DFT results

crystal & space group & system & method & remark & ΔE$_{sub}$ [eV] \\
\hline
thortveitite-type Cd$_2$V$_2$O$_7$ & - & N$_{O}$ center (site 1 of 3), site fraction 1/21 & DFT (PBE) & - & 4.8 \\
ZnSiPAs & R3m & In$_{Zn}$ center, site fraction 1/7 & PET-OMat-S (machine-learned potential) & doubtful: it includes the strain energy of another functional's geometry & 0.4 \\
sphalerite-type CdSe & - & Ag$_{Cd}$ center, site fraction 1/16 & DFT (PBE) & - & 1.7 \\
LaHg & P4/mmm & Al substituting for Hg, under +3% of biaxial strain in the (001) plane, 1 in 16 & PET-OMAD-S (machine-learned potential) & - & 0.5 \\
Li2SnWO6 & R3 & Cd substituting for Li (site 1 of 2), 1 in 8 & DFT (r2SCAN) & - & 3.6 \\
bixbyite Ga$_2$O$_3$ & - & F$_{O}$ center, site fraction 1/24 & r²SCAN+rVV10 & doubtful & 1.1 \\
NiSb2O4 & P42/mbc & Bi substituting for Sb, 1 in 8 & DFT (PBEsol) & not the ground state & 0.4 \\
CdCr$_2$Se$_4$ & I4$_1$/amd & Pb$_{Cr}$ center, site fraction 1/8 & DFT (PBEsol) & - & 0.8 \\